Computed values

We ran DFT-PBEsol on the (001) Co4InS8 surface (F-43m) (9.6 Å thick film) and found that its mean distance to the nearest neighbour is 2.198 Å, its distance between the film's outermost nuclei is 7.677 Å and its shortest distance between two atoms is 2.109 Å.